Calculated properties

Formula, Functional, Remark, Electronic dielectric constant, Static dielectric constant
glassy Si₀.₇₅P₀.₂₅Ox, r²SCAN+rVV10, a learned potential made the glass, 2.14, 4.01
"glassy tin indium zinc oxide (In/(Sn+In+Zn) = 0.16, Zn/(Sn+In+Zn) = 0.16)", r²SCAN+rVV10, a learned potential made the glass, 4.31, 14.7
glassy Te₀.₄₈Si₀.₂₆As₀.₁₄S₀.₁₂, r²SCAN+rVV10, a learned potential made the glass, 7.98, 10.3
glassy Te₀.₇₂Ge₀.₂₃In₀.₀₅, r²SCAN+rVV10, a learned potential made the glass, 15.5, 29.7